| Crystal | Symmetry | System | Functional | Relative energy per 20-atom cell (above its nonmagnetic state) [eV] |
|---|---|---|---|---|
| Al3Ir | P63/mmc | free-standing 0.95 nm diameter [2-1-10] nanowire, 20 atoms per unit cell, composition Al15Ir5, competing magnetic state with local moments up to 0.08 μ_B summing to 0.15 μ_B | r²SCAN | -0.001 |